Computed values

Task: estimate the r²SCAN on HSE06 geometries result for a vanadium substitutional on Si in α-quartz silica (charge -1, spin 1, about C2 symmetry, nucleus: V with 4 O at 1.86 Å, part of the defect and with the most spin) (remark: transition-metal guests' couplings missed their lab check; the orbital term is left out, and may be large).
Answer: isotropic ⁵¹V hyperfine coupling a -95.5 MHz and axial ⁵¹V hyperfine coupling b (A∥ = a + 2b) 1.10 MHz